Calculated properties

When a Ga atom (neighbours O at 1.82, 1.86 and 1.91 Å; H at 1.61 Å; nearest metal Ga at 3.06 Å; 1.61 Å from the defect) at an O vacancy with one H 3.6 Å away (charge -1; as H on metal; the missing O was bonded to 2 Ga and 1 Zn; the metals nearest to the vacant site are Ga at 1.5 Å, Ga at 1.6 Å, Zn at 2.1 Å, Ga at 3.2 Å and Ga at 3.2 Å) in amorphous Ga-Zn oxide (Ga:Zn = 2:1) is calculated with HSE06 on r2SCAN geometries (remark: such values missed their lab check; a learned potential made the glass; metals trap two of the electrons; includes a lasting rearrangement of the glass), the quadrupole coupling C_Q of ⁷¹Ga is -13.7 MHz and the field-gradient asymmetry η is 0.51.

When a Ga atom (bonded to 5 O; to 6 O without the defect; 1.98 Å from the defect) at an O vacancy (charge +2; the missing O was bonded to 3 Ga; nearest metals Ga at 2.0 Å, Ga at 2.1 Å, Ga at 2.7 Å, Ga at 2.9 Å and Ga at 3.3 Å) in amorphous Ga-Zn-O with Ga:Zn = 5:1 is calculated with LAK on r2SCAN geometries (remark: such values missed their lab check; a learned potential made the glass; includes a lasting rearrangement of the glass), the quadrupole coupling C_Q of ⁷¹Ga is -17.7 MHz.

When a Ga atom (bonded to 4 O; 2.48 Å from the defect) at interstitial H (charge -1; as a hydroxyl; nearest metals Ga at 2.4 Å, Ga at 2.5 Å, Ga at 2.6 Å, Ga at 2.6 Å and Ga at 2.9 Å) in Ga2O3 in the amorphous phase is calculated with r2SCAN (remark: such values missed their lab check; a learned potential made the glass; metals trap two of the electrons; includes a lasting rearrangement of the glass), the quadrupole coupling C_Q of ⁷¹Ga is 11.9 MHz and the field-gradient asymmetry η is 0.55.

We ran HSE06 on r2SCAN geometries on a Ga atom (bonded to 5 O; 3.86 Å from the defect) at an O vacancy (charge 0; the missing O was bonded to 1 In and 2 Ga; nearest metals Ga at 1.4 Å, In at 2.0 Å, Ga at 2.7 Å, Ga at 2.9 Å and Ga at 3.3 Å) in amorphous In-Ga-O with In:Ga = 1:5 (remark: such values missed their lab check; a learned potential made the glass) and found that its quadrupole coupling C_Q of ⁷¹Ga is -7.4 MHz.

When a Ga atom (bonded to 5 O; 3.41 Å from the defect) at interstitial H (charge +1; as a hydroxyl; nearest metals Zn at 2.4 Å, Ga at 2.6 Å, In at 2.7 Å, Ga at 2.9 Å and Ga at 3.3 Å) in amorphous multicomponent oxide with In, Ga and Zn cations in a mole ratio of 1:4:1 is calculated with LAK on r2SCAN geometries (remark: such values missed their lab check; a learned potential made the glass), the quadrupole coupling C_Q of ⁷¹Ga is 13.6 MHz.

We ran LAK on r2SCAN geometries on a Ga atom (bonded to 5 O at 1.85 to 2.32 Å) in amorphous multicomponent oxide with In, Ga and Zn cations in a mole ratio of 2:3:1 (defect-free, quenched sample 4) (remark: such values missed their lab check; a learned potential made the glass) and found that its quadrupole coupling C_Q of ⁷¹Ga is 21.5 MHz.

We ran HSE06 on r2SCAN geometries on a Ga atom (with a share of the trapped electrons; neighbours O at 1.90, 1.91 and 1.95 Å; nearest metal In at 2.69 Å; 1.46 Å from the defect) at an O vacancy holding one H (charge -1; as H on metal; the missing O was bonded to 1 In and 2 Ga; nearest metals Ga at 1.5 Å, In at 1.6 Å, Ga at 2.3 Å, Ga at 3.3 Å and In at 3.4 Å) in amorphous In-Ga oxide (In:Ga = 1:2) (remark: such values missed their lab check; a learned potential made the glass; metals trap two of the electrons, and in HSE06 such forms are almost never as stable as charge +1) and found that its quadrupole coupling C_Q of ⁷¹Ga is -19.0 MHz and its field-gradient asymmetry η is 0.78.